First-principles data

When a Zn atom (bonded to 4 O; 1.99 Å from the defect) at an O vacancy (charge +2; the missing O was bonded to 2 In and 1 Zn; nearest metals Zn at 2.0 Å, In at 2.1 Å, In at 2.3 Å, Zn at 2.7 Å and Zn at 3.1 Å) in amorphous InGaZnO4 is calculated with r2SCAN meta-GGA (remark: not checked against measurements; a learned potential made the glass; without the cell's charged background, about 0.2 eV higher per unit of positive charge; with the core hole its sign may differ), the initial-state Zn 1s binding-energy shift (relative to its element's mean in the defect-free film) is 0.28 eV and the initial-state Zn 1s binding-energy shift (relative to the same atom without the defect) is 0.53 eV.